DFT results

monoclinic ordered CdS₀.₄Se₀.₄Te₀.₂ (#8), (010) surface, slab thickness = 6.4 Å by HISS -> E_vac − E_CBM 3.68 eV
trigonal PtAgBi₂ (#164), (10-10) surface, slab thickness = 11.5 Å by HSE -> workfunction 4.13 eV
orthorhombic Hf₂WTiO₈ (#35), (100) surface, slab thickness = 10.0 Å by HSE (remark: doubtful: it includes the strain energy of another functional's geometry) -> γ_surf 0.97 J m-2
Ti3Ni5 (P4/mmm), (110) surface, 10.8 Å film by r²SCAN -> avg. NN distance rNN 2.438 Å, separation of the film's two opposite outermost atomic planes 8.788 Å, minimum distance between any two atoms 2.344 Å
tetragonal MgRuAs (#129), Mn(Ru) center, substituted fraction x = 1/8 by r²SCAN -> a 4.101 Å, lattice constant c 6.037 Å, doped-site bond distance d_avg, averaged over the 12 nearest neighbours 2.737 Å, volume change per atom -0.314 %
cubic WPd₁₂ (#204), (001) surface, slab thickness = 7.3 Å by HSEsol -> theoretical energy gap 0.00 eV
Mg3Sc4Ru (P4/mmm), neutral Ar interstitial, 32-atom cell, from the pure elements by LDA (remark: doubtful: it includes the strain energy of another functional's geometry) -> E_f 4.02 eV
trigonal Nb₃SBr₇ (#156) by MACE-MPA-0+D3(BJ) (machine-learned potential) -> average volume per atom 26.0 Å3/atom